Formula & Symmetry & System & Functional & Remark & Result \\
\hline
AgIn4GaSe8 & P-42m & - & r2SCAN and r2SCAN+rVV10 & - & ion-clamped dielectric constant 7.18; ε$_{ion}$ 3.82; refractive index (RI) 2.68; n$_{max}$ − n$_{min}$ 0.005; reflectivity below the band gap 0.208; clamped-ion polarisability 62.2 Å³ per formula unit \\
sodium aluminum phosphide Na$_3$AlP$_2$ & Ibam, No. 72 & - & DFT (r2SCAN) & - & average electronic dielectric constant 5.70; average static dielectric constant 15.2; mean polar phonon frequency 26 meV; average phonon energy 25 meV \\
ordered Ga$_{0.75}$Al$_{0.25}$Se & P6$_3$mc, No. 186 & evaluated at temperature T = 300 K & r2SCAN+rVV10 & - & 50% thermal conductivity accumulation frequency 58 cm-1; 90% thermal conductivity accumulation frequency 107 cm-1 \\
NiPtGeO$_6$ & P-31c, No. 163 & evaluated at temperature T = 600 K & r2SCAN+U & metallic, and in good metals electrons carry most of the heat; the lattice part leaves out scattering by electrons, so may be too high & κ$_{lat}$ (a axis) 6.5 W m-1 K-1; b-axis lattice thermal conductivity 6.5 W m-1 K-1; lattice thermal conductivity along the c axis 3.9 W m-1 K-1 \\